DFT results

| Crystal | Symmetry | Method | Lowest optical phonon at the zone centre (negative if imaginary) [cm⁻¹] | Resistivity from phonons at 300 K (in the basal plane) [μΩ cm] | Resistivity from phonons at 300 K (along c) [μΩ cm] | Electron-phonon coupling constant λ | Electrons' mean free path at 300 K [nm] |
|---|---|---|---|---|---|---|---|
| Al1 Ca2 Mg3 | R-3m | PBEsol | 125.2 | 17.63 | 11.98 | 0.316 | 9.354 |